First-principles data

## CF2C(O)CC(CF3)O adsorbed on Al/Cu-terminated η2-CuAl(001) (axes b < c < a)
r²SCAN+rVV10//rev-vdW-DF2 results
remark: the same calculation in rev-vdW-DF2 missed its lab check
formation energy referenced to gas-phase H2O, CH4, HF and H2: 8.37 eV

## Ir(cyclo[C(CH2CH2)CHCHCHCH])(cod) adsorbed on Ir(100), cod: 1,5-cyclooctadiene
RPBE//rev-vdW-DF2 results
remark: the same calculation in rev-vdW-DF2 missed its lab check; an adsorbate's ring lies on the surface, and has nearly left its metal
formation energy referenced to solid Ir and gas-phase CH4 and H2: 16.42 eV

## Rh(C2H4)2Cp adsorbed on Rh(111) precovered with 7.6 CO per nm², 1.57 nm² of surface per periodic cell
rev-vdW-DF2 results
remark: this method missed its lab check on clean surfaces
formation energy (against Rh(C2H4)2Cp(g)): -2.17 eV
weakening of adsorption relative to the clean surface (positive if weaker): -0.77 eV

## Rh(Me-amd)(CO) adsorbed on Si-terminated MnP-type RhSi(011) (axes b < a < c) precovered with 15.2 Si per nm², 1.58 nm² cell, Me-amd: N,N'-dimethylacetamidinate
r²SCAN+rVV10//rev-vdW-DF2 results
remark: the same calculation in rev-vdW-DF2 missed its lab check on clean surfaces; the surface itself rearranges; an adsorbed state may be short-lived
formation energy with Rh(s), CH4(g), NH3(g), H2O(g) and H2(g) as reference species: 3.80 eV
weakening of adsorption relative to the clean surface (positive if weaker): -0.73 eV

## CH3O on Al-terminated Ni2Al3(10-11)
r²SCAN+rVV10//rev-vdW-DF2 results
remark: the same calculation in rev-vdW-DF2 missed its lab check
formation energy relative to CH4(g), H2O(g) and H2(g): -0.79 eV

## SiH2I adsorbed on Si-terminated Mo3Si(110) precovered with 3.0 CO per nm², 1.35 nm² cell
r²SCAN+rVV10//rev-vdW-DF2 results
remark: the same calculation in rev-vdW-DF2 missed its lab check on clean surfaces; an adsorbed state may be short-lived
formation energy relative to SiH4(g), HI(g) and H2(g): -2.15 eV

## an O vacancy near the interface of amorphous Al2O3 on monolayer WSe2, 5.8 Å into the amorphous Al2O3 from interface 1, at a site bonded to 4 Al, Fermi level at the VBM of monolayer WSe2, against O2 molecules
HSE06+D3(BJ) results
remark: one site in one model; an unsure charge correction; a lower structure may be missing; not checked against measurements
defect formation energy in charge state +2: 2.64 eV

## CCHCHCO adsorbate on Pt(111)
rev-vdW-DF2 results
remark: this method missed its lab check
formation energy relative to CH4(g), H2O(g) and H2(g): 4.71 eV

## CH2CHCH adsorbed on Al/Rh-terminated RhAl(110) precovered with 5.9 AlCl per nm², 1.01 nm² cell
RPBE//rev-vdW-DF2 results
remark: the same calculation in rev-vdW-DF2 missed its lab check on clean surfaces; an adsorbed state may be short-lived
ΔE_form (ref. CH4(g) and H2(g)): 5.70 eV
weakening of adsorption relative to the clean surface (positive if weaker): 1.40 eV

## interstitial O near the interface of SiO2 on Si(110), 1.2 Å into the Si from interface 2, bonded to 2 Si at charge 0, bonded to 2 Si at charge -2, Fermi level at the VBM of Si, against O2 molecules
r²SCAN results
remark: one site in one model; not checked against measurements
defect formation energy in charge state 0: -3.73 eV

## Al(CH3)/RuAl(110) with mixed Al/Ru termination
r²SCAN+rVV10//rev-vdW-DF2 results
remark: the same calculation in rev-vdW-DF2 missed its lab check; the slab's lower magnetic state isn't used
formation energy referenced to solid Al and gas-phase CH4 and H2: -1.01 eV

## Al(CH3)2Cl2 adsorbed on Al-terminated NiAl(100)
optB88-vdW//rev-vdW-DF2 results
remark: the same calculation in rev-vdW-DF2 missed its lab check; some starts fell apart, so it may be short-lived
formation energy w.r.t. Al(s) + CH4(g) + HCl(g) + H2(g): -3.74 eV

## Hf-site Zn near the a-HfO2/a-In3GaZn2O8 interface, 2.5 Å inside a-HfO2 from interface #2, 7 oxygen neighbours, Fermi level at the amorphous In3GaZn2O8 VBM, relative to bulk hcp Zn and hcp Hf
r²SCAN results
remark: one site in one model; not checked against measurements
defect formation energy in charge state -1: 10.48 eV
defect formation energy in charge state -2: 10.83 eV

## N-doped amorphous Ga-Zn-O (one N_O, Ga:Zn = 5:1), for E_F at the conduction band minimum and ½N2 and ½O2 reservoirs, at the oxygen site formerly bound to gallium at 1.81 and 1.92 Å and zinc at 2.02 Å
DD-PBE0 results
remark: a learned potential made the glass; not checked against measurements, and a related check on crystals missed; one site in one model
formation energy in charge state +1: 6.63 eV
formation energy in charge state -1: 2.41 eV

## Ga-site Sn near the a-Al2O3/a-InGa3Zn2O8 interface, 6.3 Å into the amorphous InGa3Zn2O8 from interface 1, at a site bonded to 4 O, Fermi level at the VBM of amorphous InGa3Zn2O8, against grey Sn and α-Ga
r²SCAN results
remark: one site in one model; not checked against measurements
defect formation energy in charge state +1: -0.36 eV

## oxygen vacancy (V_O) close to the interface between amorphous La2O3 and amorphous HfO2, at a depth of 0.4 Å in amorphous HfO2 from interface 2, with 3 Hf and 1 La nearest neighbors, E_F = E_VBM of a-La2O3, relative to molecular O2
HSE06 results
remark: one site in one model; not converged with the cell's size; a lower structure may be missing; not checked against measurements
defect formation energy in charge state +2: -0.93 eV

## H_i at the Si3N4/Al0.25Ga0.75N interface for both polarities of Al0.25Ga0.75N, 0.1 Å into the amorphous Si3N4 from interface 2, the N face, (000-1), of Al0.25Ga0.75N against Si3N4, bonded to 1 N at charge +1, bonded to 1 Si at charge -1, Fermi level at the VBM of Al0.25Ga0.75N, against H2 molecules
HISS results
remark: one site in one model; not checked against measurements
defect formation energy in charge state +1: -4.04 eV

## atomic Ta adsorbed on Si-terminated TaSi2(10-12) precovered with 3.9 Cl per nm², 1.53 nm² cell
r²SCAN+rVV10//rev-vdW-DF2 results
remark: the same calculation in rev-vdW-DF2 missed its lab check on clean surfaces; an adsorbed state may be short-lived
formation energy relative to Ta(s): 1.24 eV
weakening of adsorption relative to the clean surface (positive if weaker): 0.37 eV

## Hf replacing Mo near the interface of amorphous HfO2 on a single MoS2 layer, 3.0 Å into the monolayer MoS2 from interface 2, at a site bonded to 6 S, Fermi level at the VBM of monolayer MoS2, against hcp Hf and bcc Mo
r²SCAN+rVV10 results
remark: one site in one model; not checked against measurements
defect formation energy in charge state +1: -0.38 eV
defect formation energy in charge state -1: 0.12 eV
defect formation energy in charge state -2: 1.05 eV

## Ni(CH2CHCH2)Cp adsorbed on Ni-terminated δ-Ni2Si(100) (axes b < a < c) precovered with 5.7 CH3 per nm², 1.05 nm² of surface per periodic cell
rev-vdW-DF2 results
remark: this method missed its lab check on clean surfaces
formation energy w.r.t. Ni(CH2CHCH2)(C5H5)(g): -0.64 eV

## atomic H adsorbed on Al/Sc-terminated Al3Sc(111) precovered with 2.5 Me-amd per nm², 2.03 nm² cell, Me-amd: N,N'-dimethylacetamidinate
rev-vdW-DF2 results
remark: this method missed its lab check on clean surfaces
formation energy w.r.t. H2 gas: -0.36 eV

## COOH adsorbed on Ru(10-15) precovered with 1.8 (Cp) per nm², 1.69 nm² cell
RPBE//rev-vdW-DF2 results
remark: the same calculation in rev-vdW-DF2 missed its lab check on clean surfaces
formation energy relative to H2O(g), CH4(g) and H2(g): 1.57 eV

## COOH adsorbed on Mo(321) precovered with 5.4 I per nm², 1.11 nm² cell
r²SCAN+rVV10//rev-vdW-DF2 results
remark: the same calculation in rev-vdW-DF2 missed its lab check on clean surfaces
formation energy relative to H2O(g), CH4(g) and H2(g): 1.48 eV
weakening of adsorption relative to the clean surface (positive if weaker): 1.06 eV

## SiH2I on Co/Si-terminated CoSi(100) in the presence of preadsorbed PF3 (4.3 × 10¹⁴ cm⁻²), 1.17 nm² of surface per periodic cell
rev-vdW-DF2 results
remark: this method missed its lab check on clean surfaces
formation energy relative to SiH4(g), HI(g) and H2(g): -1.52 eV
weakening of adsorption relative to the clean surface (positive if weaker): 1.21 eV